Task: estimate the r2SCAN + dilute-defect thermodynamics result for orthorhombic Ru2Si (Pnma) (Ru-rich by 0.2 at.%) (remark: this method missed its lab check on diffusion in compounds).
Answer: effective activation energy at 300 °C of diffusion by the Ru vacancy, formation plus migration (along c) 3.59 eV, effective activation energy at 300 °C of diffusion by the Si vacancy, formation plus migration (along c) 4.40 eV and effective activation energy at 300 °C of diffusion by the Ru interstitial, formation plus migration (along c) 4.21 eV